Computed values

| compound | system | method | remark | result |
|---|---|---|---|---|
| amorphous oxide with a metal composition of In:Ga:Zn = 3:1:1 | O atom (bonded to 3 In and 1 Ga; 2.93 Å from the defect) at an O vacancy (charge 0; the missing O was bonded to 2 In and 1 Ga; nearest metals Ga at 1.6 Å, In at 1.9 Å, In at 2.6 Å, In at 3.5 Å and In at 3.7 Å) | LAK on r2SCAN geometries | such values missed their lab check; a learned potential made the glass; it may ionize in a larger cell | quadrupole coupling C_Q of ¹⁷O -2.28 MHz |
| 3R-MoS₂ | Ni on the Mo site (Ni(Mo)) | r2SCAN+rVV10 | - | Bader charge of the Ni atom (defect charge +1) 0.58 e; Bader charge of the Ni atom (defect charge 0) 0.58 e |
| the reaction CH3CH2CH2CH2* → CH3CH2CH2CH* + H* on N/Ti-terminated TiN(100) | - | RPBE//rev-vdW-DF2 | - | activation barrier from the adsorbed reactant 2.19 eV |
| reaction of HBr with Ge(OH)₃–OSiH₃ (model compound for oxidized SiGe) that cleaves the Ge–O linkage in aqueous solution | reactants plus 3 explicit H2O, preformed etchant complex conc. 1 M, associative mechanism | r2SCAN-D4/SMD//B3LYP-D4 | this method missed its lab check; the change with temperature is unreliable | log10 of the Eyring rate per bond in s⁻¹ (80 °C, 1 mol/L of preassociated etchant) 4.6 |
| amorphous indium-zinc oxide (2:1 In:Zn) | H atom (neighbours In at 1.91 Å (which has 5 O), In at 2.09 Å (5 O); nearest O at 2.55 and 2.90 Å) at interstitial H (charge -1; as H on metal; nearest metals In at 1.9 Å, In at 2.1 Å, In at 3.6 Å, In at 3.7 Å and In at 3.8 Å) | LAK on r2SCAN geometries | such values missed their lab check, which had only other elements; a learned potential made the glass; usually not the lowest form at this charge | quadrupole coupling C_Q of ²H 0.035 MHz; field-gradient asymmetry η 0.62 |
| β-Si3N4(0001) with 6.0 NH2 and 6.0 NH per nm² | Cl atom (bonded to Hf) of intact adsorbed HfCl4, coverage 0.67 per nm² | HSE06 ΔSCF on r2SCAN+rVV10 geometries | not checked against measurements | core-level Cl 2p3/2 binding-energy shift (relative to Cl bonded to Hf in gaseous HfCl4) -3.20 eV |
| a-InGaZnO₄ (cooled at 3 K/ps) with interstitial H | 168-atom model no. 7, EF = E_CBM, chemical potential from ½H₂ | hybrid DFT (HSE06) | a learned potential made the glass; not checked against measurements | formation energy at the most stable site (charge +1) -0.76 eV; formation energy at the most stable site (charge -1, counting only the hydride at -1) 0.70 eV; formation energy at the most stable site (charge -1, as a hydroxyl beside two trapped electrons) 0.14 eV |
| SiH2I2 adsorbed on Si(111), with one CH3 on each top Si atom | coverage 0.87 per nm², intact | r2SCAN+rVV10 | not checked against measurements | adsorption energy (negative if bound) -0.35 eV |